Calculated properties

Q: What does HSE06 on r²SCAN geometries give for an In atom (bonded to 5 O; 3.99 Å from the defect) at interstitial H (charge +1; as a hydroxyl; nearest metals Ga at 2.4 Å, Zn at 2.4 Å, Zn at 2.5 Å, Zn at 2.8 Å and Ga at 2.9 Å) in InGaZnO4 in the amorphous phase (remark: such values missed their lab check, which had only other elements; a learned potential made the glass; the sign means little, as η is near 1)?
A: The nuclear quadrupole interaction constant C_Q(¹¹⁵In) is -82 MHz.

Q: What does LAK on r²SCAN geometries give for an In atom (bonded to 5 O at 2.01 to 2.38 Å) in In2O3 in the amorphous phase (defect-free quenched configuration #4) (remark: such values missed their lab check, which had only other elements; a learned potential made the glass)?
A: The nuclear quadrupole interaction constant C_Q(¹¹⁵In) is -257 MHz.

Task: estimate the HSE06 on r²SCAN geometries result for an In atom (bonded to 6 O; 3.12 Å from the defect) at interstitial H (charge -1; as H on metal; nearest metals Zn at 1.7 Å, Zn at 1.8 Å, In at 2.8 Å, Zn at 2.9 Å and Zn at 3.1 Å) in amorphous In-Zn oxide (In:Zn = 1:1) (remark: such values missed their lab check, which had only other elements; a learned potential made the glass; usually not the lowest form at this charge).
Answer: nuclear quadrupole interaction constant C_Q(¹¹⁵In) 239 MHz

Q: What does HSE06 on r²SCAN geometries give for an In atom (bonded to 5 O at 2.07 to 2.28 Å) (the lower in coupling of 2 such) in amorphous multicomponent oxide with In, Ga and Zn cations in a mole ratio of 10:1:1 (defect-free quenched configuration #1) (remark: such values missed their lab check, which had only other elements; a learned potential made the glass)?
A: The nuclear quadrupole interaction constant C_Q(¹¹⁵In) is 144 MHz.

Task: estimate the LAK on r²SCAN geometries result for an In atom (bonded to 6 O; 2.76 Å from the defect) at interstitial H (charge -1; as a hydroxyl; nearest metals In at 2.6 Å, In at 2.6 Å, In at 2.6 Å, In at 2.8 Å and In at 3.1 Å) in amorphous In-Ga oxide (In:Ga = 3:1) (remark: such values missed their lab check, which had only other elements; a learned potential made the glass; it may ionize in a larger cell; metals trap two of the electrons, and in HSE06 such forms are almost never as stable as charge +1; includes a lasting rearrangement of the glass; the sign means little, as η is near 1).
Answer: nuclear quadrupole interaction constant C_Q(¹¹⁵In) -128 MHz

Q: What does HSE06 on r²SCAN geometries give for an In atom (bonded to 5 O; 2.75 Å from the defect) at interstitial H (charge -1; as a hydroxyl; nearest metals Ga at 2.4 Å, In at 2.7 Å, In at 2.7 Å, In at 2.8 Å and In at 2.8 Å) in amorphous multicomponent oxide with In, Ga and Zn cations in a mole ratio of 2:1:1 (remark: such values missed their lab check, which had only other elements; a learned potential made the glass; metals trap two of the electrons, and in HSE06 such forms are almost never as stable as charge +1; the sign means little, as η is near 1)?
A: The nuclear quadrupole interaction constant C_Q(¹¹⁵In) is 265 MHz.

Q: What does HSE06 on r²SCAN geometries give for an In atom (bonded to 5 O; 2.35 Å from the defect) at interstitial H (charge +1; as a hydroxyl; nearest metals In at 2.3 Å, In at 2.6 Å, In at 2.7 Å, In at 2.7 Å and Ga at 3.0 Å) in amorphous In-Ga-Zn oxide (In:Ga:Zn = 2:2:1) (remark: such values missed their lab check, which had only other elements; a learned potential made the glass; includes a lasting rearrangement of the glass)?
A: The nuclear quadrupole interaction constant C_Q(¹¹⁵In) is 106 MHz.

Q: What does HSE06 on r²SCAN geometries give for an In atom (bonded to 6 O; 2.72 Å from the defect) at interstitial H (charge +1; as a hydroxyl; nearest metals In at 2.7 Å, Ga at 2.7 Å, In at 2.7 Å, In at 2.8 Å and In at 2.9 Å) in amorphous multicomponent oxide with In, Ga and Zn cations in a mole ratio of 4:1:1 (remark: such values missed their lab check, which had only other elements; a learned potential made the glass)?
A: The nuclear quadrupole interaction constant C_Q(¹¹⁵In) is 227 MHz.

Q: What does r2SCAN give for an In atom (bonded to 5 O; 3.97 Å from the defect) at an O vacancy (charge +2; the missing O was bonded to 3 In and 1 Ga; nearest metals Ga at 2.1 Å, In at 2.2 Å, In at 2.6 Å, In at 2.6 Å and Ga at 3.3 Å) in amorphous InGaO_x (In/Ga = 2/1) (remark: such values missed their lab check, which had only other elements; a learned potential made the glass)?
A: The nuclear quadrupole interaction constant C_Q(¹¹⁵In) is 148 MHz and the quadrupolar asymmetry parameter ηQ is 0.24.

Q: What does HSE06 on r²SCAN geometries give for an In atom (bonded to 7 O; 3.91 Å from the defect) at an O vacancy holding one H (charge +1; as H on metal; the missing O was bonded to 1 In and 3 Zn; nearest metals Zn at 1.8 Å, In at 2.1 Å, Zn at 2.4 Å, Zn at 2.4 Å and In at 3.6 Å) in amorphous multicomponent oxide with In, Ga and Zn cations in a mole ratio of 5:1:6 (remark: such values missed their lab check, which had only other elements; a learned potential made the glass)?
A: The nuclear quadrupole interaction constant C_Q(¹¹⁵In) is 220 MHz.

Task: estimate the r2SCAN result for an In atom (bonded to 5 O; 2.57 Å from the defect) at an O vacancy holding one H (charge -1; as H on metal; the missing O was bonded to 3 In and 1 Ga; nearest metals Ga at 1.7 Å, In at 2.4 Å, In at 2.6 Å, In at 2.9 Å and In at 3.4 Å) in amorphous multicomponent oxide with In, Ga and Zn cations in a mole ratio of 3:1:1 (remark: such values missed their lab check, which had only other elements; a learned potential made the glass; it may ionize in a larger cell; metals trap two of the electrons, and in HSE06 such forms are almost never as stable as charge +1; includes a lasting rearrangement of the glass).
Answer: nuclear quadrupole interaction constant C_Q(¹¹⁵In) 235 MHz and quadrupolar asymmetry parameter ηQ 0.83

Q: What does LAK on r²SCAN geometries give for an In atom (bonded to 6 O; 3.87 Å from the defect) at an O vacancy holding one H (charge +1; as H on metal; the missing O was bonded to 1 In, 1 Ga and 2 Zn; nearest metals Zn at 1.8 Å, Zn at 2.1 Å, In at 2.5 Å, Ga at 2.9 Å and Zn at 3.4 Å) in amorphous In-Ga-Zn oxide (In:Ga:Zn = 4:2:3) (remark: such values missed their lab check, which had only other elements; a learned potential made the glass)?
A: The nuclear quadrupole interaction constant C_Q(¹¹⁵In) is -154 MHz.

Task: estimate the LAK on r²SCAN geometries result for an In atom (bonded to 5 O; 3.65 Å from the defect) at an O vacancy (charge +2; the missing O was bonded to 2 In and 1 Ga; nearest metals In at 2.2 Å, In at 2.2 Å, Ga at 2.3 Å, Ga at 3.5 Å and Ga at 3.5 Å) in amorphous In-Ga oxide (In:Ga = 1:1) (remark: such values missed their lab check, which had only other elements; a learned potential made the glass).
Answer: nuclear quadrupole interaction constant C_Q(¹¹⁵In) -216 MHz

Q: What does r²SCAN with semicore states give for an In atom (bonded to 5 O at 2.04 to 2.20 Å) in amorphous multicomponent oxide with In, Ga and Zn cations in a mole ratio of 2:3:1 (defect-free quenched configuration #1) (remark: such values missed their lab check, which had only other elements; a learned potential made the glass)?
A: The nuclear quadrupole interaction constant C_Q(¹¹⁵In) is 295 MHz.

Task: estimate the LAK on r²SCAN geometries result for an In atom (bonded to 5 O; 3.90 Å from the defect) at an O vacancy (charge +2; the missing O was bonded to 2 In and 2 Zn; nearest metals In at 2.2 Å, Zn at 2.5 Å, Zn at 2.5 Å, In at 2.7 Å and In at 3.2 Å) in amorphous InZnO_x (In/Zn = 1/3) (remark: such values missed their lab check, which had only other elements; a learned potential made the glass).
Answer: nuclear quadrupole interaction constant C_Q(¹¹⁵In) -83 MHz

Task: estimate the HSE06 on r²SCAN geometries result for an In atom (bonded to 5 O; 3.66 Å from the defect) at interstitial H (charge -1; as H on metal; nearest metals In at 1.8 Å, In at 1.9 Å, Zn at 2.9 Å, In at 3.0 Å and Zn at 3.4 Å) in amorphous InZnO_x (In/Zn = 2/1) (remark: such values missed their lab check, which had only other elements; a learned potential made the glass; usually not the lowest form at this charge).
Answer: nuclear quadrupole interaction constant C_Q(¹¹⁵In) 258 MHz

Task: estimate the LAK on r²SCAN geometries result for an In atom (bonded to 6 O; 2.94 Å from the defect) at an O vacancy holding two H (charge +2; as one H on metal and a hydroxyl; the missing O was bonded to 2 In, 1 Ga and 1 Zn; nearest metals Ga at 1.9 Å, Zn at 2.4 Å, In at 2.7 Å, In at 3.0 Å and In at 3.7 Å) in amorphous multicomponent oxide with In, Ga and Zn cations in a mole ratio of 3:2:1 (remark: such values missed their lab check, which had only other elements; a learned potential made the glass).
Answer: nuclear quadrupole interaction constant C_Q(¹¹⁵In) 171 MHz

Task: estimate the LAK on r²SCAN geometries result for an In atom (bonded to 5 O; 3.76 Å from the defect) at interstitial H (charge +1; as a hydroxyl; nearest metals In at 2.6 Å, In at 2.6 Å, In at 2.7 Å, In at 3.1 Å and In at 3.3 Å) in amorphous multicomponent oxide with In, Ga and Zn cations in a mole ratio of 3:1:2 (remark: such values missed their lab check, which had only other elements; a learned potential made the glass; the sign means little, as η is near 1).
Answer: nuclear quadrupole interaction constant C_Q(¹¹⁵In) -115 MHz

Q: What does r2SCAN give for an In atom (bonded to 5 O; 2.70 Å from the defect) at interstitial H (charge +1; as a hydroxyl; nearest metals Zn at 2.4 Å, Zn at 2.6 Å, Zn at 2.6 Å, In at 2.7 Å and Zn at 2.8 Å) in amorphous In-Zn oxide (In:Zn = 1:2) (remark: such values missed their lab check, which had only other elements; a learned potential made the glass)?
A: The nuclear quadrupole interaction constant C_Q(¹¹⁵In) is -283 MHz and the quadrupolar asymmetry parameter ηQ is 0.56.

Q: What does r²SCAN with semicore states give for an In atom (bonded to 6 O at 2.09 to 2.27 Å) in amorphous multicomponent oxide with In, Ga and Zn cations in a mole ratio of 1:1:2 (defect-free quenched configuration #1) (remark: such values missed their lab check, which had only other elements; a learned potential made the glass)?
A: The nuclear quadrupole interaction constant C_Q(¹¹⁵In) is 232 MHz.

Q: What does HSE06 on r²SCAN geometries give for an In atom (bonded to 5 O; 2.56 Å from the defect) at interstitial H (charge +1; as a hydroxyl; nearest metals In at 2.5 Å, In at 2.6 Å, In at 2.7 Å, In at 2.7 Å and In at 3.0 Å) in amorphous multicomponent oxide with In, Ga and Zn cations in a mole ratio of 5:1:3 (remark: such values missed their lab check, which had only other elements; a learned potential made the glass)?
A: The nuclear quadrupole interaction constant C_Q(¹¹⁵In) is -383 MHz.